crystal & space group & system & method & γ$_{surf}$ [J m⁻²] \\
\hline
Ni$_2$ScGe & Fm-3m, no. 225 & (110) slab, non-spin-polarized & DFT (r2SCAN) & 1.3 \\
Hg8Cd3RuTe12 & P1 & (010) surface & r2SCAN+rVV10 & 0.3 \\